First-principles data

When LiAg2PCl6 (space group R3) is calculated with r2SCAN+D3(BJ), the calculated smallest direct gap is 3.360 eV.
When Y₂AsSb (space group R3̄m, #166) is calculated with r²SCAN, the formation energy is -1.61 eV per atom.
When Ti4Ge2SnPb (space group P2/m) is calculated with GGA-PBEsol, the bulk modulus is 99 GPa.
When Ba₃La₆CoCu₂ (space group P3̄1c, #163) is calculated with HSEsol, the density of states within about 0.4 eV of the Fermi level is 1.288 states/eV per atom.
When Ag₂In₅ (space group C2/m, #12) is calculated with GGA-PBEsol, the lowest optical phonon at the zone centre (negative if imaginary) is 16.58 cm⁻¹.
When C4H20Cl6Ir2O6 (space group P-1) (+3% uniaxial strain along [100]) is calculated with rVV10, the energy relative to the unstrained cell is 0.659 meV/atom and the uniaxial stress, positive in tension is 0.620 GPa.
When CaCu4P2 (space group R-3m) is calculated with r²SCAN, the lattice constant a is 3.998 Å, the lattice constant c is 22.39 Å, the density is 5.726 g/cm³ and the mean distance to the nearest neighbour is 2.425 Å.
When KB₂AsO₆ (space group R3̄, #148) is calculated with HSE, the elastic constant C33 is 68.66 GPa, the elastic constant C44 is 21.02 GPa, the Poisson's ratio (Hill average) is 0.235, the longitudinal speed of sound in a polycrystal is 6.420 km/s, the transverse speed of sound in a polycrystal is 3.778 km/s and the elastic Debye temperature is 550.6 K.
When CuAg₇ (space group Fm3̄m, #225) (+1% (100) biaxial strain) is calculated with GGA-PBEsol, the volume is 16.2 Å³ per atom.
We ran GGA-PBEsol on NaGeBiTe₃ (space group P3m1, #156) (uniaxial strain ε = -1% along [0001]) and found that its calculated band gap is 0.79 eV.
When Nb₃GeO₆ (space group P6₃22, #182) is calculated with MS2, the density of states within about 0.4 eV of the Fermi level is 0.419 states/eV per atom.
We ran LDA on HgCd₄Te₅ (space group R3m, #160) and found that its volume is 33.6 Å³ per atom.